{"compound": "ordered Hf0.5Zr0.5O2", "space_group": "Pc, No. 7", "system": "defect pair of a H interstitial and a substitutional Sr impurity at the Hf site (H_i–Sr_Hf), polar orthorhombic phase, Hf and Zr in alternate (001) planes, charge 0, spin 1/2, about C1 symmetry, nucleus: O with 1 O at 2.08 Å, 1 Hf at 2.09 Å, 1 Zr at 2.10 Å and 1 Sr at 2.32 Å, with the most spin", "method": "HSE", "remark": "this charge is never the stable one", "principal component of A(¹⁷O) with the smallest absolute value [MHz]": 39.6, "¹⁷O HFC principal value Aii (second largest in magnitude) [MHz]": 40.6, "oxygen-17 hyperfine interaction tensor eigenvalue farthest from zero [MHz]": -250, "core-polarisation term of the isotropic ¹⁷O HFCC [MHz]": 83.0}
{"compound": "polar orthorhombic (Pca21) HfO2 with Sr on 6.25% of the cation sites and Mo on 6.25% of the cation sites", "system": "zero external stress, random alloy modelled by one Hf28Sr2Mo2O64 SQS", "method": "r²SCAN", "remark": "not checked against measurements", "calculated bandgap (counting any defect levels) [eV]": 2.2}
{"compound": "amorphous Si3N4 with 4.3 F and 4.3 NH per nm²", "system": "etch step ClF3(g) → ClF2 (on a further N) + F (on the site's own Si), with none of the surface's bonds parted (the first reaction of ClF3 near the Si-N back bond of (*N)SiF3; once the site has reacted with 2 HF), at a site with one Si that starts bonded to F at 1.57, F at 1.58, F at 1.58 and N at 1.67 Å, 1.16 nm² cell", "method": "RPBE//r2SCAN+rVV10", "remark": "not checked against measurements; its edge-sharing tetrahedra may be unusually reactive; one patch of a glass that a learned potential made; one site of one small amorphous model; the product is barely a minimum; the surface is metastable, as it has a lower form", "reaction energy from separated reactants to product [eV]": -0.26}
{"compound": "WNi4", "space_group": "I4/m, No. 87", "method": "r²SCAN", "remark": "not checked against measurements", "W s contribution to the projected density of states at the Fermi level [%]": 1, "W p contribution to the projected density of states at the Fermi level [%]": 1, "W d contribution to the projected density of states at the Fermi level [%]": 14, "Ni s contribution to the projected density of states at the Fermi level [%]": 9, "Ni p contribution to the projected density of states at the Fermi level [%]": 4, "Ni d contribution to the projected density of states at the Fermi level [%]": 72}
{"compound": "amorphous phase of InGaZnO4 (270 K/ps quench)", "system": "Ga atom (bonded to 4 O; 3.39 Å from the defect) at two interstitial H from a split H2 (charge 0; as one H on metal and a hydroxyl; the metals nearest to either H are Zn at 1.7 Å, In at 2.1 Å, Zn at 2.5 Å, Zn at 2.5 Å and In at 2.7 Å)", "method": "HSE06 on r2SCAN geometries", "remark": "such values missed their lab check; a learned potential made the glass", "C_Q(⁷¹Ga) [MHz]": -17.6}
{"compound": "reaction of adsorbed Zn(C2H5)2F with adsorbed RhF5 to form adsorbed Rh(C2H5)F5 and Zn(C2H5)F on Rh(111)", "method": "harmonic transition-state theory on RPBE//rev-vdW-DF2", "remark": "only an estimate, as no saddle converged; a reactant or product has no intact minimum; further bonds break past the saddle", "log₁₀(k_−1/s⁻¹), reverse step, per site with θ = 1 for each reacting adsorbate, T = 300 °C": -0.8}
{"compound": "4H-SiC", "system": "defect pair of a substitutional N impurity at the C site and a C-on-Si antisite (N_C–C_Si), 4H polytype, charge 0, Cs symmetry, local vibrational mode: the 2nd highest of 3, mostly of atoms other than the defect's C and N, in a phonon gap", "method": "r²SCAN", "fractional contribution to the mode's kinetic energy from one C neighbor 1.57 Å from the defect C (top contributor of 2 such neighbors)": 0.25, "fractional contribution to the mode kinetic energy from one C neighbor 1.58 Å from the defect's C": 0.11, "fractional contribution to the mode kinetic energy from the lesser contributor of 2 carbon atoms 1.57 Å from the defect's carbon": 0.10, "kinetic energy distribution (KED) fraction for one carbon atom in the vicinity of the defect": 0.07}
{"compound": "MgO", "space_group": "Fm-3m", "system": "Ti on Mg's site, charge 0, spin 1, about C2h symmetry, nucleus: Ti with 6 O at 2.14 to 2.19 Å, part of the defect and with the most spin", "method": "DD-PBE0 on HSE06 geometries", "remark": "not checked against measurements", "⁴⁷Ti quadrupolar coupling constant [MHz]": -37.5}
{"compound": "Al(CH3)2Cl on the Al/Rh-terminated (110) surface of RhAl at an initial F coverage of 11.9 atoms nm⁻²", "system": "1.01 nm² of surface per periodic cell", "method": "rev-vdW-DF2", "remark": "the surface itself rearranges; the layer rearranges into a higher form than its reference, and a lower one may exist; an adsorbed state may be short-lived; it may split as it lands; the layer has a lower arrangement that the search missed; may include a further rebuilding of the surface", "net charge of the adsorbed species by Bader analysis [e]": 0.74, "adsorption-induced work function shift Δφ [eV]": -0.46, "largest harmonic frequency of the adsorbed species [cm^-1]": 3020}
{"compound": "gas-phase reaction Cu(acac)(NCMe) → Cu(acac) + MeCN", "system": "NCMe: acetonitrile, acac: acetylacetonato", "method": "ωB97M-V//PBE0-D3(BJ)", "remark": "this method missed its lab check", "ΔG_rxn at 700 K and 1 bar [kJ mol⁻¹]": 11}
{"compound": "cubic BN (F-43m) with Cd/(Cd+B) = 3.12% (2.7×10²¹ cm⁻³)", "system": "neutral dopants in a periodic supercell, undoped r2SCAN lattice parameters, without SOC", "method": "HSE06 on r2SCAN geometries", "remark": "not checked against measurements; the valence band edge is ill-defined", "calculated average position of the spin-majority impurity-derived gap band with respect to the valence band top [eV]": 0.32, "calculated offset from the valence band maximum to the bottom of the majority-spin in-gap dopant band [eV]": 0.21, "calculated upper edge of the majority-spin impurity band in the gap, measured from the valence band maximum [eV]": 0.51, "occupancy of the majority-spin in-gap impurity band [%]": 100, "weight of the majority-spin in-gap impurity states on the Cd site [%]": 18, "weight of the majority-spin in-gap impurity band on the neighbors of Cd [%]": 39}
{"compound": "Be-substituted polar orthorhombic ZrO2 with Be on 3.12% of cation sites and 1.56% of the O sites vacant to compensate it", "system": "εxx = εyy = +2% referred to the polar phase's (111) plane, this phase's own lowest-energy orientation, one SQS realization, Zr31BeO63", "method": "r2SCAN+rVV10", "average Bader charge per Be atom [e]": 1.76, "average Bader charge per Zr atom [e]": 2.69, "average Bader charge per O atom [e]": -1.35}
{"compound": "diamond cubic Si", "space_group": "Fd-3m", "system": "Bi on Si's site, charge 0, spin 1/2, about Td symmetry, nucleus: Si with 3 Si at 2.33 Å and 1 Bi at 2.63 Å, with the most spin, mean of 4 alike", "method": "HSE", "remark": "the cell is far too small for this state; the isotropic part lacks core polarization", "smallest-magnitude principal value of the ²⁹Si hyperfine tensor [MHz]": 1.09, "²⁹Si A-tensor principal component of second-largest magnitude [MHz]": 1.09, "largest-magnitude principal value of the ²⁹Si hyperfine tensor [MHz]": -14.6}
{"compound": "the reaction CH3CCH* → CH3CC* + H* on Al-terminated D023-ZrAl3(110)", "method": "rev-vdW-DF2", "remark": "this method missed its lab check", "transition-state energy relative to the adsorbed reactant [eV]": 1.73, "saddle-point energy with respect to the gaseous reactant [eV]": -0.64}
{"compound": "the gas-phase oxidative addition Ir(EtCp) + Cl2 → Ir(EtCp)Cl2", "method": "ωB97X-D3(BJ)", "distance between the formerly bonded Cl atoms in the product [angstrom]": 3.22, "Mayer bond index of the former Cl–Cl bond in the product": 0.00, "interatomic distance R(Ir-Cl) of the newly created bond in the product [angstrom]": 2.28, "Hirshfeld atomic charge q(Ir) in the product [e]": 0.23}
{"compound": "amorphous indium zinc oxide with an atomic In:Zn ratio of 5:1", "system": "O atom (neighbours Zn at 1.90 Å (which has 4 O), In at 2.05 Å (5 O), In at 2.21 Å (4 O), In at 2.38 Å (6 O); 2.36 Å from the defect) at an O vacancy (charge 0; the missing O was bonded to 3 In; nearest metals In at 1.8 Å, In at 1.9 Å, In at 2.4 Å, Zn at 3.0 Å and In at 3.8 Å)", "method": "r2SCAN with a full core hole", "remark": "such values missed their lab check; a learned potential made the glass", "chemical shift of the O K absorption edge onset vs. the same atom with the defect absent [eV]": -0.48, "change in oxygen K-edge X-ray absorption centroid energy from that of the same atom without the defect [eV]": -0.35}
{"compound": "amorphous indium zinc oxide with an atomic In:Zn ratio of 1:1", "system": "In atom (bonded to 5 O at 2.08 to 2.34 Å), no defects, quench #7", "method": "r²SCAN", "remark": "such values missed their lab check, which had only other elements; a learned potential made the glass", "¹¹⁵In nuclear quadrupole coupling constant (C_Q) [MHz]": -176, "EFG asymmetry parameter η": 0.39}
{"compound": "Ir(111) with a quarter monolayer of O adsorbed at fcc hollows in a (2×2) pattern", "system": "surface O atom (bonded to Ir, and to Nb of the adsorbate; 0.7 Å above the adsorbate-free surface's top heavy atom) beside intact adsorbed NbCl5, adsorbed at a surface density of 0.98 × 10¹⁴ per cm²", "method": "PBEsol ΔSCF on r2SCAN+rVV10 geometries", "remark": "its lab check passed, but had no case like this; partly dissociated, with a bond stretched by over 18%; at best metastable, as a reacted form is lower; a bond of the surface opens", "O 1s binding energy (referenced to the Fermi level, calibrated to one measured line) [eV]": 530.12}
{"compound": "TaB2", "space_group": "P6/mmm, No. 191", "system": "vacancy-mediated migration of Ge, substitutional on the Ta site, paired with V_Ta", "method": "optB86b-vdW on r2SCAN geometries", "remark": "not checked against measurements", "solute–vacancy binding enthalpy at 0 K (positive when the pair is bound) [eV]": 0.06}
{"compound": "perovskite (CaTiO3)_8 containing 6 Ca-site Nd and 6 Ti-site Al", "system": "single SQS realization in space group Pm, no external stress, a ≤ b ≤ c in the pseudocubic frame", "method": "GGA-PBEsol", "remark": "the same calculation in PBEsol on the r2SCAN+rVV10 structure missed its lab check", "optical dielectric constant ε_opt (E ∥ a)": 4.85, "bb component of the electronic dielectric tensor": 4.87, "optical-frequency dielectric constant for E ∥ c": 4.82}
{"compound": "cyclo[C(CH)CCCHCH](ads) on Ni2Al3(10-11), Al-terminated", "method": "rev-vdW-DF2", "remark": "this method missed its lab check", "formation energy ΔEf with respect to gaseous CH4 and H2 [eV]": 6.65}
{"compound": "cubic CdTe", "system": "substitutional Br impurity at the Te site (Br_Te), each chemical potential set to the energy per atom of the pure element", "method": "rev-vdW-DF2 with HSE06 band edges", "remark": "not checked against measurements", "defect formation energy E^f for a mid-gap Fermi level [eV]": -0.34, "most stable charge state with the Fermi level at midgap [e]": 1}
{"compound": "Ru", "space_group": "P63/mmc, No. 194", "system": "substitutional Ca impurity (Ca_Ru)", "method": "optB86b-vdW on r2SCAN geometries", "remark": "not checked against measurements", "dissolution energy of Ca, referenced to bulk Ca [eV]": 2.40}
{"compound": "reaction ScCp2Cl* → ScCpCl* + (Cp)* on Al/Sc-terminated Al3Sc(111) precovered with 3.4 CH3CH(CH2)CH3 per nm²", "system": "2.03 nm² of surface per periodic cell", "method": "harmonic transition-state theory on optB88-vdW//rev-vdW-DF2", "remark": "the same calculation in rev-vdW-DF2 missed its lab check on clean surfaces' barriers; DFT didn't follow the whole path; may be too fast, as any rise to the separated fragments isn't counted", "log10 of the forward rate constant in s⁻¹ at 200 °C": -16.7, "log10 of the forward rate constant in s⁻¹ at 300 °C": -11.8, "log10 of the forward rate constant in s⁻¹ at 400 °C": -8.4, "log10 of the reactive sticking coefficient at 300 °C, neglecting site blocking by the layer": -22.9}
{"compound": "splitting of the germanium–oxygen bond of Ge(OH)3-OSiH3, a cluster mimicking the oxide formed from SiGe, by a water molecule in aqueous solution", "system": "4 additional explicit water molecules, pure water, associative mechanism", "method": "r2SCAN-D4/SMD//B3LYP-D4", "remark": "this method missed its lab check; in ωB97M-V/SMD it lies below a neighboring minimum, so is no barrier from that side", "Gibbs free energy of the first transition state (Ge-O bond formation) relative to the separated reactants at 25 °C [kJ mol⁻¹]": 26.0, "G(TS2, 2 H transfers) − G(separated reactants) at 25 °C [kJ mol⁻¹]": 29.7, "ΔG‡ for H transfer via TS3 measured from the separated reactants at 25 °C [kJ mol⁻¹]": 33.6, "ΔG(TS4) vs. separated reactants (Ge–O cleavage, 25 °C) [kJ mol⁻¹]": 32.3}
{"compound": "layered hexagonal phase of AlN containing lithium at 2.08% and titanium at 4.17% of the cation sites, constrained to stay flat", "system": "zero external stress, random alloy modelled by one Al45Ti2LiN48 SQS", "method": "r²SCAN", "remark": "not checked against measurements", "total energy relative to the wurtzite structure [meV per formula unit]": 178.5}
{"compound": "reaction Cu(hfac)(vtms)* → Cu(CF3C(O)CC(CF3)O)(vtms)* + H* on Al-terminated θ-CuAl2(001) precovered with 21.9 Cu per nm²", "system": "1.83 nm² cell, hfac: hexafluoroacetylacetonate, vtms: vinyltrimethylsilane, SiC5H12", "method": "r2SCAN+rVV10//rev-vdW-DF2", "remark": "the same calculation in rev-vdW-DF2 missed its lab check on clean surfaces' barriers; the surface itself rearranges; counts from the reactant's rearranged layer; the top may be too high, as its layer is in a higher form than the reactant's; the layer is metastable", "saddle-point energy with respect to the gaseous reactant [eV]": -1.15}
{"compound": "In-Ga-Zn oxide (amorphous, 3:2:1 metal atomic ratio)", "system": "O atom (bonded to 1 In, 2 Ga and 1 Zn; to 1 In, 1 Ga and 1 Zn without the defect; 2.75 Å from the defect) at interstitial H (charge -1; as H on metal; nearest metals In at 1.8 Å, In at 2.2 Å, Ga at 3.0 Å, Zn at 3.6 Å and In at 3.7 Å)", "method": "LAK on r2SCAN geometries", "remark": "such values missed their lab check; a learned potential made the glass; usually not the lowest form at this charge; includes a lasting rearrangement of the glass", "¹⁷O quadrupolar coupling constant C_Q [MHz]": 3.06}
{"compound": "first intermediate in the aqueous cleavage of the Si-O bond of Si(OH)-O at a corner of the cube Si8O12, whose other corners bear H (a cluster model of SiO2) by acid hydrolysis with H3O⁺", "system": "3 further explicit waters, etchant at 1 mol/L, associative path; at this point: adduct", "method": "B3LYP-D4/C-PCM", "d(Si–O) for the bond to the leaving group [angstrom]": 1.635}
{"compound": "(001)-oriented polar orthorhombic Hf0.5Zr0.5O2 (space group Pca2_1) between short-circuited (110)-oriented tungsten electrodes", "system": "8 cation planes thick, ordered alloy, bcc W strained to fit the film, abrupt single-domain model, polarization counted from cubic fluorite, with 1/2 O removed and 1/2 N added for each outermost cation at its top interface, polarized away from the top interface", "method": "PBEsol on r2SCAN+rVV10 geometries", "remark": "not checked against measurements", "E⊥ in the film (normal to the film plane, negative if opposing P) [MV/cm]": 2.3}
{"compound": "monoclinic ZrO2", "space_group": "P21/c, No. 14", "system": "defect pair of a substitutional Si impurity at the Zr site and a substitutional C impurity at the O site (Si_Zr–C_O), charge +3, spin 1/2, on the O site with 3 Zr at a mean 2.09 Å, about C1 symmetry, nucleus: O with 1 C at 1.33 Å and 2 Zr at 2.13 to 2.35 Å, 1.33 Å from the atom with the most spin", "method": "HSE", "p-projected spin magnetization within the atom's PAW sphere [electrons]": 0.090}
{"compound": "GeF3-NH2 + H3O⁺ acid hydrolysis reaction (aq, Ge–N cleavage, cluster model of oxidized Ge nitride surface)", "system": "explicit solvation by 3 further H2O, 1 mol dm⁻³ etchant, by an associative mechanism", "method": "r2SCAN-D4/SMD//B3LYP-D4", "remark": "this method missed its lab check; in ωB97M-V/SMD it lies below a neighboring minimum, so is no barrier from that side", "Gibbs free energy change from the isolated reactants to the second transition state (hydrogen transfer) at 25 °C [kJ mol⁻¹]": -5.5}